DFT results

Compound  System  Method  Remark  Energy relative to the stoichiometric interface (O2 reference at 0 K, uncorrected) [eV per O removed]
orthorhombic (Pca2_1) HfO2(001) ferroelectric capacitor with W(110) electrodes at zero bias  8 cation planes thick, bcc W strained to fit the film, abrupt single-domain model, polarization counted from cubic fluorite, with 1/2 O removed for each outermost cation at its top interface, polarized toward the top interface  PBEsol on r²SCAN+rVV10 geometries  not checked against measurements; includes any change in the interface's reconstruction  4.53
short-circuited Rh/o-Hf0.5Zr0.5O2/Rh heterostructure (polar Pca2_1 phase, all layers (111)-oriented)  6 cation planes thick, ordered alloy, fcc Rh strained to fit the film, abrupt single-domain model, polarization counted from cubic fluorite, with 1/2 O removed for each outermost cation at its top interface, polarized toward the top interface  RPBE on r²SCAN+rVV10 geometries  not checked against measurements; includes any change in the interface's reconstruction  2.64